Calculated properties

- ZrCl4 on amorphous SiO2 carrying OSiMe3 and OH at 2.1 and 2.1 per nm², respectively, undissociated, 0.69 molecules/nm²: RPBE-D3//r2SCAN+rVV10 (remark: not checked against measurements; distant slab atoms move, so it may depend on the cell's size; one small patch, and a learned potential made the glass; the surface is metastable, as it has a lower form) adsorption energy (negative if bound) -0.96 eV
- gaseous SiEt4, name: tetraethylsilane: ωB97M-V//ωB97X-D3(BJ) change in the cation's energy on relaxing from the neutral's geometry -0.91 eV
- InGaZnO4 in P2/m, interstitial F next to interstitial H, Ga and Zn ordered in rows, charge 0, C1 symmetry, local vibrational mode: the highest of 6, mainly a stretch of O-H: r²SCAN anharmonic fundamental wavenumber (along this mode alone) 3428 cm-1, anharmonic first-overtone wavenumber 6638 cm-1, anharmonic fundamental wavenumber (with D in place of H) 2537 cm-1, anharmonic H/D wavenumber ratio 1.351, anharmonic change of the wavenumber (from the harmonic one) -5.5 %
- cubic Ge in Fd-3m, cleavage fracture along a (111) sheet of H_i defects, 7.16 H atoms/nm² (1 per primitive in-plane cell), charge-neutral supercell, cleaved between atomic layers 2.46 Å apart: r²SCAN (remark: the electronic state may change as the cut opens; the guests' form in the crystal is probably only metastable) rigid separation energy (at a rigid opening of 0.25 Å) 0.093 J/m², rigid separation energy (at a rigid opening of 0.33 Å) 0.142 J/m², rigid separation energy (at a rigid opening of 0.45 Å) 0.218 J/m², rigid separation energy (at a rigid opening of 0.65 Å) 0.295 J/m², rigid separation energy (at a rigid opening of 0.9 Å) 0.386 J/m², rigid separation energy (at a rigid opening of 1.4 Å) 0.481 J/m²
- α-Al2O3, silver interstitial migration, path: the lowest for long-range travel within one plane, charge +1: r²SCAN (remark: not checked against measurements) migration barrier 1.50 eV
- cubic Al1 Ni1 in Pm-3m, Vac_{Ni} migration, self-diffusion, chemical potentials bounded by the elemental phases or spontaneous vacancy formation, competing compounds not considered: RPBE on r2SCAN geometries (remark: the same calculation in r2SCAN missed its lab check; an upper bound; diffusion in real samples may be far faster) activation energy of diffusion with equilibrium vacancies (Ni-rich) 3.47 eV, activation energy of diffusion with equilibrium vacancies (Al-rich) 2.43 eV
- isolated Y atom on free-standing monolayer h-BN with a tetravacancy (one N and its 3 neighbours removed) whose 6 rim sites are occupied by O, adatom at its adsorption site, supercell with 68 sheet atoms: HSE06+rVV10 on r2SCAN+rVV10 geometries highest filled level relative to the vacuum (on the atom's side) -2.46 eV, lowest empty level relative to the vacuum (on the atom's side) -1.46 eV
- Hf0.5Zr0.5O2:Al (12.5 cat%) in the monoclinic P21/c phase with compensating V_O on 3.12% of sites, lattice-matched to the polar phase's (111) plane under 0% biaxial strain, own minimum-energy orientation, cation disorder from a single Hf14Zr14Al4O62 SQS: PBEsol (remark: not checked against measurements) shortest edge of the pseudocubic cell 5.045 Å, middle edge of the pseudocubic cell 5.103 Å, longest edge of the pseudocubic cell 5.362 Å
- electron-attachment-induced fragmentation of vapor-phase InHBr2 into InHBr⁻ and neutral Br: B2GP-PLYP-D3(BJ)//ωB97X-D3(BJ) (remark: not checked against measurements) thermochemical threshold energy at 0 K 1.16 eV
- free-standing (11-20) film of 8 cation layers cut from hexagonal (P-3m1) La2O3, bare slab, Miller indices for a 3.9 × 3.9 × 6.1 Å cell: one-shot HSE06 on r2SCAN+rVV10 orbitals and geometries (remark: not checked against measurements; the k-mesh can miss a band edge) ionisation energy (mean of both faces) 4.80 eV, electron affinity (mean of both faces) 0.85 eV, computed band gap (counting any surface states) 3.95 eV
- dissociation of CH3C(CH)CH2* into CH3C(CH)CH* and H* on N-terminated ε-TaN(10-11): optB88-vdW//rev-vdW-DF2 (remark: the same calculation in rev-vdW-DF2 missed its lab check) activation barrier from the adsorbed reactant 0.61 eV
- Pt at the bcc Mo Σ5 (310)[001] symmetric tilt GB, 0.78 nm² per solute atom: r²SCAN (remark: this method missed its lab check) segregation energy from a substitutional site in bulk Mo (negative if bound) (most stable site) -0.91 eV